DFT results

* W0.75Mo0.25Te2/PtSe2 heterobilayer: r²SCAN+rVV10 with HSE06 band edges electron barrier from the lower sheet into the upper 0.355 eV
* Ni in place of Ti at the interface of TiC(111) on 4H-SiC(0001), 0.76×10¹⁴ per cm²: r2SCAN (remark: an idealized interface; this method failed its lab check on Si and Ge) segregation energy (from the interior of TiC) -2.65 eV, shift of the electron barrier (doped less clean) -0.04 eV
* In (101) on a SnS2 (0001) substrate: r²SCAN+rVV10 with HSE06 band edges (remark: this method failed a lab check: a barrier's change between two metals on one substrate) electron barrier 0.24 eV, hole barrier 2.04 eV
* P0.7Sc0.3O2.2/GaN: r2SCAN (remark: a learned potential made the glass) insulator density 2.296 g/cm³, insulator's optical permittivity 2.339
* R-3c LaAlO3(11-20), distorted by relaxation, on Fm-3m TiN(100): r²SCAN+rVV10 (remark: carriers leaked into the film; an idealized interface; this method failed its lab check) inverse interface capacitance with frozen ions 0.1 m²/F, added equivalent oxide thickness with frozen ions 0.0 Å
* MoSe2/InSe heterobilayer: r²SCAN+rVV10 with HSE06 band edges electron barrier from the lower sheet into the upper 0.227 eV
* HfSiO4 with a Co3Si metal gate: r2SCAN (remark: a learned potential made the glass) work function of the parted electrode 4.397 eV, unrelaxed work of separation 0.879 J/m²
* P-4m2 InGaAs2(001) [zincblende (100)] on P212121 BaGeO3(001): r²SCAN+rVV10 work of separation 0.76 J/m², shortest distance across 1.93 Å, interface dipole 2.08 eV
* CuInSe2 (101) deposited on ZnSnP2 (101), fit 2: r²SCAN+rVV10 work of separation 1.13 J/m², shortest distance across 2.17 Å, interface dipole -0.01 eV
* Ga0.7Hf0.3O1.2N0.3/GaN: r²SCAN with hybrid band edges (remark: a learned potential made the glass) hole barrier 0.527 eV
* PtCoO2 (0001) deposited on SnF4 (001): r²SCAN+rVV10 (remark: this method failed a lab check: work of separation) work of separation 1.35 J/m²
* P4/mmm TaRu(101) on Pm-3m YAg(110): r²SCAN+rVV10 work of separation 3.12 J/m², shortest distance across 2.88 Å, contact potential 1.23 eV
* CdZnTe2 (112) [zincblende (110)] on a cubic CdSe (110) substrate, fit 2: HSE06 (remark: not checked against measurements) valence offset (film less substrate) 0.92 eV, conduction offset (film less substrate) 1.07 eV
* AlSb (110) on a Si (110) substrate: r²SCAN+rVV10 with HSE06 band edges valence offset (film less substrate) -0.27 eV, conduction offset (film less substrate) 0.17 eV
* FeNi/GaN (0001) stack: r²SCAN with HSE06 band edges (remark: this method failed its lab check) electron barrier 1.27 eV, hole barrier 1.89 eV
* cubic GaN (110) deposited on Mg3Sb2 (10-11): r²SCAN+rVV10 work of separation 1.33 J/m², shortest distance across 2.04 Å, interface dipole 0.72 eV
* P42/nmc HfO2(001) on R-3c InF3(10-14): r²SCAN+rVV10 work of separation 2.10 J/m², shortest distance across 2.08 Å, interface dipole -1.39 eV
* BAs (110) deposited on HfSe3 (001): r²SCAN+rVV10 work of separation 0.27 J/m², shortest distance across 3.47 Å, interface dipole -0.16 eV
* Al2Zn2O5/GaN: r2SCAN (remark: a learned potential made the glass) insulator density 3.774 g/cm³, insulator's optical permittivity 2.977
* NbO/Si (001) stack: r2SCAN interface energy -0.05 J/m²
* PdSi/Si (001) stack, with Er segregation: r²SCAN with HSE06 band edges (remark: this method failed its lab check; 4f levels left out) electron barrier 0.40 eV, hole barrier 0.72 eV
* R-3m KLaO2(0001) on R-3m AgInO2(11-20): r²SCAN+rVV10 work of separation 0.35 J/m², shortest distance across 2.66 Å, interface dipole -2.46 eV
* In0.6875Al0.3125As0.5625Sb0.4375/AlSb on InAs(001): HSE06 with spin–orbit coupling electron barrier from the first layer into the second 0.752 eV, hole barrier from the first layer into the second 0.024 eV, calculated first layer's gap 0.643 eV, calculated second layer's gap 1.419 eV
* TiSi on Si(110), with segregated Hf: r²SCAN with HSE06 band edges (remark: this method failed its lab check) electron barrier 0.46 eV, hole barrier 0.66 eV
* TiNiSn (110) on a tetragonal PbTiO3 (100) substrate: r²SCAN+rVV10 with HSE06 band edges valence offset (film less substrate) 2.05 eV, conduction offset (film less substrate) -0.21 eV
* Pnma Co2Si(001) on P4/nmm PbBrF(001): r²SCAN+rVV10 shortest distance across 2.39 Å, interface dipole -0.30 eV
* Cd on InP(110): r²SCAN with HSE06 band edges (remark: this method failed a lab check: a barrier's change between two contacts on one III–V crystal; this method failed a lab check: a barrier's change between two nitrides or other such compounds on Si or Ge) electron barrier 0.55 eV, hole barrier 0.79 eV
* I-42d AgInSe2(110) on I-42d AgAlTe2(110): HSE06 (remark: not checked against measurements) valence offset (film less substrate) -0.38 eV, conduction offset (film less substrate) -1.46 eV
* Cu2CdSnTe4 (101) deposited on InF3 (01-12): r²SCAN+rVV10 shortest distance across 2.07 Å, interface dipole -1.30 eV
* Pna21 ZnGeN2(100) on P63mc GaN(10-10): HSE06 (remark: this method missed its lab check) conduction offset (film less substrate) 0.00 eV
* largely disordered HfOs on amorphous HfO2: r2SCAN (remark: a learned potential made the glass; this method failed its lab check) effective work function 3.876 eV
* HfIr3/Si (111) stack: r²SCAN with HSE06 band edges (remark: this method failed its lab check) electron barrier 0.46 eV, hole barrier 0.65 eV